At the rSCAN level, Mg₁₀ZnCdO₁₂ (space group P-1, No. 2) (remark: doubtful: it includes the strain energy of another functional's geometry) shows an energy of mixing from Mg5ZnO6 and Mg5CdO6 in the C2/m structure of 7.071 meV/atom.